bare monoclinic HfO2(-111), one impact of a neutral 15 eV Ar atom, incident along the normal, aimed at a point 0.1 Å from the highest atom, which is O, on a line that passes 0.10 Å from O at the top and 1.82 Å from Hf 0.9 Å below the top, slab at 0 K, depths below the host's highest atom, negative above it / r²SCAN molecular dynamics (remark: one trajectory, not a mean) / slab kinetic energy at 1.3 fs: 0.00 eV / slab kinetic energy at 8.9 fs: 0.00 eV / slab kinetic energy at 16.7 fs: 0.10 eV / slab kinetic energy at 25.8 fs: 2.71 eV / slab kinetic energy at 28.1 fs: 3.64 eV / slab kinetic energy at 66.8 fs: 7.02 eV
gas-phase dissociative ionization e⁻ + SiHMe2Cl → SiMe2Cl + H⁺ + 2 e⁻ / ωB97M-V//ωB97X-D3(BJ) (remark: not checked against measurements) / thermodynamic energy threshold E$_{thr}$ at 0 K: 17.46 eV
a-InGaZnO (In:Ga:Zn = 1:3:6), Zn atom (with a share of the trapped electrons; neighbours O at 1.97, 2.00 and 2.01 Å; nearest metal Zn at 2.60 Å; 3.12 Å from the defect) at an O vacancy holding one H (charge -1; as H on metal; the missing O was bonded to 1 Ga and 3 Zn; nearest metals Ga at 1.7 Å, Zn at 2.0 Å, Zn at 2.7 Å, Zn at 3.1 Å and Zn at 3.2 Å) / r2SCAN (remark: such values missed their lab check; a learned potential made the glass; it may ionize in a larger cell; metals trap two of the electrons, and in HSE06 such forms are almost never as stable as charge +1) / C_Q(⁶⁷Zn): -8.0 MHz / EFG asymmetry parameter η: 0.46
a-InGaZnO (In:Ga:Zn = 1:1:2), O atom (bonded to 4 Zn; 3.48 Å from the defect) at an O vacancy (charge +2; the missing O was bonded to 1 Ga and 2 Zn; nearest metals Zn at 1.9 Å, Zn at 2.1 Å, Ga at 2.6 Å, Ga at 3.1 Å and Zn at 3.2 Å) / r2SCAN (remark: such values missed their lab check; a learned potential made the glass) / electric quadrupole coupling constant C_Q of the O-17 nucleus: -1.73 MHz / EFG asymmetry parameter η: 0.73
clean W(110), reaction Mo(NtBu)2(NMe2)2 → Mo(NtBu)2(NMe2)* + NMe2* (Mo(NtBu)2(NMe2)2 = bis(tert-butylimido)bis(dimethylamido)molybdenum) at a full inhibitor layer of acetylacetone (enol) (bound by Hacac → C5H7O2* + ½ H2; 2.7 per nm²), less one molecule per cell,, simulation cell cross-section 1.48 nm² / rev-vdW-DF2//r²SCAN+rVV10 (remark: not checked against measurements; a product has no bond to the surface, and might desorb) / ΔE, separated reactants → adsorbed products: -0.17 eV
cubic yttrium oxide in Ia$\bar{3}$, No. 206, diffusion of interstitial arsenic, path: the lowest for long-range travel, charge -1 / PBEsol (remark: not checked against measurements) / diffusion barrier: 1.09 eV
H-capped silicon (100)-(2×1) surface, one H on each atom of the dimers, reaction Si-H* + HfCp2Me2 → Si-Hf(C5H5)2Me* + CH4 (HfCp2Me2 = bis(cyclopentadienyl)dimethylhafnium), simulation cell cross-section 1.18 nm² / optB88-vdW//r²SCAN+rVV10 (remark: r2SCAN+rVV10 missed its lab check on barriers) / E$_{a}$ from the adsorbed state: 0.95 eV / apparent barrier (transition state vs. separated reactants): 0.24 eV
the gas-phase reaction AlH2(hfac) → AlH2 + hfac, hfac: hexafluoroacetylacetonate / rev-vdW-DF2//PBE0-D3(BJ) (remark: not checked against measurements) / enthalpy change for the reaction at 298 K: 555.6 kJ/mol
OH-terminated amorphous SiO$_{2}$ (4.1 OH nm⁻²), MoO2Cl2 adsorbed on a full inhibitor layer of bis(dimethylamino)dimethylsilane (bound by SiMe2(NMe2)2 + H* → SiC4H12N* + C2H7N; 2.1 per nm²), less one molecule per cell,, simulation cell cross-section 1.45 nm² / transition-state theory on rev-vdW-DF2//r²SCAN+rVV10 (remark: not checked against measurements; a better pose may have been missed; one patch of a glass that a learned potential made; the reference layer relaxed to a lower form; the slab has a lower form; with estimated vibrations) / log10 of the rate constant for non-dissociative desorption in s⁻¹ at 250 °C: 12.5
PbTe in Fm-3m, slip by 1/2[1-10] on (111) / HSE06 on r²SCAN geometries (remark: not checked against measurements; the crystal is soft or unstable, so it depends on the cell's height) / unstable stacking fault energy γ$_{usf}$ with in-plane relaxation also allowed: 261 mJ/m²
(11$\bar{2}$6)/(11$\bar{2}$6) symmetric tilt interface with common [1$\bar{1}$00] axis between two grains of hcp Ti / PBEsol (remark: not checked against measurements; a lower structure may exist; may depend on the cell's size) / work of separation into two free surfaces: 3.98 J/m2
tantalum nitride in P$\bar{6}$m2, No. 187, free-standing 0.75 nm diameter [2-1-10] nanowire, 12 atoms/cell, cell formula Ta$_{6}$N$_{6}$ / r2SCAN (remark: magnetic here, unlike the bulk, perhaps spuriously; functionals differ widely on its moments) / largest local magnetic moment on any atom: 0.79 Bohr magnetons / minimum local magnetic moment (negative if antiparallel to the largest): -0.08 Bohr magnetons / net total of the atom-resolved magnetic moments (12-atom cell): 1.00 Bohr magnetons